Calculated properties

We ran DFT (r2SCAN) on Hf10AgSb5 in I422 and found that its occupation n_5d per Hf atom is 3.2, its occupied Hf 5d band centre relative to E_F is -2.05 eV, its occupation n_4d per Ag atom is 9.6, its occupied Ag 4d band centre relative to E_F is -5.75 eV, its occupation n_5s per Sb atom is 1.4 and its occupied Sb 5s band centre relative to E_F is -10.73 eV.
We ran r2SCAN+U on Cs2Ac2PuO6 in C2/m, no. 12 and found that its occupation n_5p per Cs atom is 5.9, its cesium 5p band centre (filled states only, valence band top at zero) is -8.76 eV, its occupation n_6d per Ac atom is 1.1, its actinium 6d band centre (filled states only, valence band top at zero) is -2.58 eV, its occupation n_5f per Ac atom is 0.4 and its actinium 5f band centre (filled states only, valence band top at zero) is -2.02 eV.
When Ca2Ir2InGa3 in Cm, no. 8 is calculated with DFT (r2SCAN), the occupation n_5d per Ir atom is 8.3, the occupied Ir 5d band centre relative to E_F is -2.52 eV, the occupation n_5s per In atom is 1.2, the occupied In 5s band centre relative to E_F is -5.72 eV, the occupation n_5p per In atom is 2.2 and the occupied In 5p band centre relative to E_F is -2.98 eV.
We ran r2SCAN+rVV10 on C8H14MgN4O8 in P2_1/c, no. 14 and found that its occupation n_2p per C atom is 2.4, its carbon 2p band centre (filled states only, valence band top at zero) is -5.60 eV, its occupation n_2p per O atom is 5.0, its oxygen 2p band centre (filled states only, valence band top at zero) is -3.68 eV, its occupation n_2p per N atom is 3.8 and its nitrogen 2p band centre (filled states only, valence band top at zero) is -5.22 eV.
When LuNiGa4 in Cmcm, no. 63 is calculated with DFT (r2SCAN), the occupation n_4s per Ga atom is 1.0, the occupied Ga 4s band centre relative to E_F is -6.79 eV, the occupation n_4p per Ga atom is 2.1 and the occupied Ga 4p band centre relative to E_F is -4.00 eV.
When ZrZnSb2 in P4/mmm, no. 123 is calculated with DFT (r2SCAN), the occupation n_4d per Zr atom is 3.4, the occupied Zr 4d band centre relative to E_F is -2.15 eV, the occupation n_3d per Zn atom is 10, the occupied Zn 3d band centre relative to E_F is -7.52 eV, the occupation n_5s per Sb atom is 1.7 and the occupied Sb 5s band centre relative to E_F is -9.65 eV.
We ran r2SCAN+rVV10 on Y2Ag3SnTe6 in C2/m and found that its occupation n_5s per Te atom is 1.8, its occupied Te 5s band centre relative to E_F is -11.06 eV, its occupation n_5p per Te atom is 4.6 and its occupied Te 5p band centre relative to E_F is -2.52 eV.
We ran DFT (r2SCAN) on Ni2CoGe in P4/mmm, no. 123 and found that its occupation n_3d per Ni atom is 8.9, its occupied Ni 3d band centre relative to E_F is -2.16 eV, its occupation n_3d per Co atom is 7.8, its occupied Co 3d band centre relative to E_F is -2.57 eV, its occupation n_4s per Ge atom is 1.5 and its occupied Ge 4s band centre relative to E_F is -9.88 eV.
We ran DFT (r2SCAN) on CaIrPdSn2 in P4/nmm, no. 129 and found that its occupation n_5p per Sn atom is 2.9 and its occupied Sn 5p band centre relative to E_F is -3.27 eV.
We ran r2SCAN+rVV10 on Y3Te4 in I4/mmm, no. 139 and found that its occupation n_4d per Y atom is 2.0, its occupation n_5s per Te atom is 1.7, its occupied Te 5s band centre relative to E_F is -11.97 eV, its occupation n_5p per Te atom is 4.6 and its occupied Te 5p band centre relative to E_F is -3.58 eV.
When C2H9MnNO7P2 in Cc, no. 9 is calculated with r2SCAN+U+rVV10, the occupation n_2p per C atom is 3.2, the carbon 2p band centre (filled states only, valence band top at zero) is -5.97 eV, the occupation n_3p per P atom is 1.2, the phosphorus 3p band centre (filled states only, valence band top at zero) is -6.08 eV, the occupation n_2p per O atom is 5.1 and the oxygen 2p band centre (filled states only, valence band top at zero) is -4.04 eV.
We ran DFT (r2SCAN) on Y2Ag7 in Cmcm, no. 63 and found that its occupation n_4d per Y atom is 2.1, its occupied Y 4d band centre relative to E_F is -2.23 eV, its occupation n_4d per Ag atom is 9.8 and its occupied Ag 4d band centre relative to E_F is -5.05 eV.
We ran r2SCAN+rVV10 on La8P3NTe4 in R-3m, no. 166 and found that its occupation n_5d per La atom is 2.0, its occupied La 5d band centre relative to E_F is -2.81 eV, its occupation n_4f per La atom is 0.2, its occupied La 4f band centre relative to E_F is -2.25 eV, its occupation n_3p per P atom is 3.7 and its occupied P 3p band centre relative to E_F is -2.59 eV.
When Ba6RhSe2I3 in C2/m, no. 12 is calculated with r2SCAN+rVV10, the occupation n_5p per I atom is 5.7 and the occupied I 5p band centre relative to E_F is -5.39 eV.
When Sc2PdAu in P4/mmm is calculated with DFT (r2SCAN), the occupation n_3d per Sc atom is 1.8, the occupied Sc 3d band centre relative to E_F is -2.40 eV, the occupation n_4d per Pd atom is 9.3, the occupied Pd 4d band centre relative to E_F is -3.64 eV, the occupation n_5d per Au atom is 9.6 and the occupied Au 5d band centre relative to E_F is -5.24 eV.
When Cs2ZrP2 in Ibam, no. 72 is calculated with r2SCAN+rVV10, the occupation n_5p per Cs atom is 6.0, the cesium 5p band centre (filled states only, valence band top at zero) is -9.41 eV, the occupation n_4d per Zr atom is 2.8, the occupation n_3p per P atom is 4.2 and the phosphorus 3p band centre (filled states only, valence band top at zero) is -1.58 eV.